{"compound": "Al₂Cl₄CrMnO₄", "space_group": "Fmm2, No. 42", "method": "rVV10", "average distance between Mn and its 4 nearest neighbours [Å]": 2.033}